Calculations on ordered Sn<sub>0.25</sub>Ge<sub>0.25</sub>Si<sub>0.5</sub>O<sub>2</sub> [P1] (+2.4% equibiaxial strain in (001), other strain components zero) with PW91 (remark: doubtful) yield an orientationally averaged effective hole mass (harmonic average) of 3.275 m_e. Calculations on PtInSn [F-43m] (+3.6% uniaxial strain along [001]) with DFT-r2SCAN yield a DOS near E<sub>F</sub> (about ±0.2 eV) of 0.306 states/eV per atom and a Fermi-surface average of v<sub>F</sub> of 10.67 10⁵ m/s. Calculations on α-tungsten with DFT-PBE yield a DOS near E<sub>F</sub> (about ±0.2 eV) of 0.447 states/eV per atom and a Fermi-surface average of v<sub>F</sub> of 7.998 10⁵ m/s. Calculations on HgPd<sub>2</sub>Ti [Fm-3m] with DFT-PBEsol yield a cell volume per atom of 16.0 Å³/atom. With PET-OMAD-S (machine-learned potential), we obtain for wurtzite GaN [P63mc] (-2% uniaxial strain along [0001]) an energy relative to the unstrained structure of 4.811 meV atom⁻¹ and a longitudinal stress in uniaxial tension (+) or compression (−) of -6.766 GPa. With DFT-r2SCAN, we obtain for ordered Mg<sub>0.25</sub>Cd<sub>0.5</sub>Zn<sub>0.25</sub>Te [Cm] a cell volume per atom of 33.1 Å³/atom. Calculations on RuFe [P4/nmm] with DFT-PBEsol yield a DOS near E<sub>F</sub> (about ±0.2 eV) of 1.062 states/eV per atom, an electron spin polarization in an energy window around E<sub>F</sub> of 1.45 % and a maximum site-projected spin moment of 2.250 μ_B. Calculations on AlAg<sub>2</sub>Pt<sub>2</sub>As [P4mm] with DFT-PBEsol yield a cell volume per atom of 16.9 Å³/atom.